Computed values

trigonal PdPo2 (space group P-3m1), wavelength: 633, thickness: 10 / GGA-PBE / plasma energy (minimum over polarisation directions): 5.06 eV / reflectivity at 633 nm: 81 % / localized surface plasmon resonance quality factor −ε1/ε2 at 633 nm: 1.51 / L*: 91 / redness (a*): 0.00 / CIELAB yellow-blue coordinate b*: 5
cubic LiMgGe (space group F-43m), wavelength: 300, thickness: 10 / GGA-PBEsol / plasma energy (minimum over polarisation directions): 5.29 eV / intermediate principal plasma energy normalized to the largest: 1 / transparency bandwidth above the lowest plasmon energy: 0.00 eV / reflectivity at 300 nm: 50 % / localized surface plasmon resonance quality factor −ε1/ε2 at 300 nm: 0.36 / L*: 46
tetragonal NaHgCl (space group P4/nmm) / r2SCAN+rVV10 / plasma energy (minimum over polarisation directions): 0.76 eV / planar-surface αs: 53 % / localized surface plasmon resonance quality factor −ε1/ε2 at 633 nm: 0.30 / reflectivity at 633 nm: 40 %
tetragonal BaCu2As2 (space group I4/mmm) / r2SCAN+rVV10 / plasma energy (minimum over polarisation directions): 3.40 eV / planar-surface αs: 49 % / localized surface plasmon resonance quality factor −ε1/ε2 at 633 nm: 0.00 / reflectivity at 633 nm: 36 % / daylight transmittance at a film thickness of 10 nm: 60 % / polarization contrast in reflectance at 633 nm: 49 points